[r²SCAN] rhombohedral Sn6CuAu5 (R-3): electronic density of states near the Fermi level (within about 0.4 eV) = 0.321 states/eV per atom
[HSE06] triclinic Zr2Zn4SiGeN8 (P1): calculated electronic band gap = 3.61 eV